HSE06 gives a palladium dopant on an aluminum site (Pd_Al) in wurtzite aluminium nitride (charge +1, spin 1, about C3v symmetry, nucleus: N with 3 Al at 1.88 to 1.91 Å and 1 Pd at 2.04 Å, 2.04 Å from the atom with the most spin, mean of 3 alike) a ¹⁴N isotropic hyperfine coupling constant of 9.42 MHz, an axial part b of the ¹⁴N hyperfine interaction (A∥ = a_iso + 2b) of 6.88 MHz, a ¹⁴N nuclear quadrupole coupling constant of 3.30 MHz, a η_Q of 0.02, a spin-up minus spin-down electron count in the atom's Voronoi cell of 0.338 electrons and a s-orbital spin population in the atom's PAW sphere of 0.011 electrons.